First-principles data

At the MACE-MPA-0 (machine-learned potential) level, CuPtZr$_{4}$ (space group Cmmm, No. 65) shows a formation enthalpy of -0.4 eV per atom.

At the PET-OMat-S+D3(BJ) (machine-learned potential) level, GaInN$_{5}$Y$_{3}$ (space group Imm2, No. 44) shows a lowest q = 0 optical phonon frequency ν$_{opt}$ (minus sign if imaginary) of -191.6 cm^-1.